When Si(Hf)–W(Hf) in baddeleyite-type hafnium dioxide (charge 0, spin 1, about C1 symmetry) is calculated with PBEsol on HSE06 geometries, the integrated spin density summed over all Hf sites is 0.10 electrons, the integrated spin density summed over all O sites is 0.49 electrons, the integrated spin density summed over all Si sites is 0.01 electrons and the integrated spin density summed over all W sites is 1.39 electrons.